Computed values

Within PBEsol, Rh substituting for Cr (3-fold site) in Cr23C6 [Fm-3m] (1 in 23) is found to have a substitutional energy of 0.96 eV.